Computed values

With r2SCAN+rVV10, we obtain for the SrRuO3(001)/wz-AlN(0001)/SrRuO3(001) heterostructure in short circuit with RuO2 electrode termination at both interfaces (8 cation planes thick, cubic perovskite SrRuO3 strained to fit the film, single domain, planes counted from the interface that the polarization points away from) (remark: not checked against measurements; an electrode reconstructed; an interface reacted) an out-of-plane polar cation–anion displacement in cation layer 1 of 1.13 Å, an out-of-plane polar cation–anion displacement in cation layer 2 of 0.57 Å, an out-of-plane polar cation–anion displacement in cation layer 3 of 0.57 Å, an out-of-plane polar cation–anion displacement in cation layer 4 of 0.57 Å, an out-of-plane polar cation–anion displacement in cation layer 5 of 0.57 Å and an out-of-plane polar cation–anion displacement in cation layer 6 of 0.57 Å. With rev-vdW-DF2//r2SCAN+rVV10, we obtain for the etch step (*Si)3SiBr + Br(g) → (*Si)2SiBr2 + *Si• (Br• breaking the Si-Si back bond) on Si(111) with a full layer of Br, one on each top Si atom (1.15 nm² cell) (remark: r2SCAN+rVV10 missed its lab check on barriers; a higher saddle may lie on the way; a ligand bridges two atoms, which the equation doesn't show; a lower path may exist; its electronic state is in doubt; other bonds change too; semilocal DFT tends to lower or remove radicals' barriers; the product isn't quite the equation's; the saddle covers only part of the step) a reverse barrier of 0.23 eV. With r2SCAN+rVV10//rev-vdW-DF2, we obtain for quartz (SiO2) in P3221, no. 154 (remark: not checked against measurements) a Δ_fH at T = 298 K, harmonic, referenced to Si(s) + O2(g) at p(O2) = 1 bar of -3.021 eV per atom. With PBEsol on r2SCAN+rVV10 geometries, we obtain for a free-standing (-201) film of 6 cation layers cut from β (C2/m) Ga2O3 (indexed on a 12.2 × 3.0 × 5.8 Å cell, 2×1 cell, with 1 NH3 taken up on each face per 45 Å² cell) (remark: not checked against measurements; sensitive to the arrangement of H) a vacuum-level difference ΔE_vac between the two sides (absolute value) of 0.04 eV. With r2SCAN+rVV10, we obtain for an N atom (in Cl3H2NTa; bonded to 2 H and Ta) of the adsorbed product of the step N-TaCl4* + NH3 → N-TaCl3(NH2)* + HCl (earlier: TaCl5 binds at N-H and loses Cl as HCl) on β-Si3N4(0001) surface with 6.0 NH2 and 6.0 NH groups per nm² (coverage 0.67 per nm²) (remark: the product may have lower forms) an internuclear distance of the nitrogen-hydrogen bond of 1.01 Å, an internuclear distance of the nitrogen-tantalum bond of 2.01 Å and a vertical distance above the highest heavy atom of the adsorbate-free surface of 2.5 Å. Calculations on the gas-phase ion-pair formation e⁻ + Zr(MeCp)Me(OMe) → ZrMe(OMe)⁺ + MeCp⁻ + e⁻ with PBE0-D3(BJ)//ωB97X-D3(BJ) (remark: not checked against measurements) yield a thermochemical threshold E_th(0 K) of 8.84 eV. Calculations on gaseous PdF4 (name: palladium tetrafluoride) with PBE0-D3(BJ)//ωB97X-D3(BJ) (remark: the singlet is spin-contaminated, so the true gap is probably about twice this) yield a triplet-to-singlet electronic energy change of 0.16 eV. Calculations on fcc Cu(100) roughened by 0.75 monolayer of its own atoms on random lattice sites (mean of 2 samples, 102 Å² surface cell) with r2SCAN + Boltzmann transport (remark: this method missed its lab check) yield a degree of diffuse electron scattering, 1 - p (0 when purely specular) of 0.445 and a slope of film resistivity versus inverse thickness per surface, thick-film limit of 5.08 μΩ cm nm.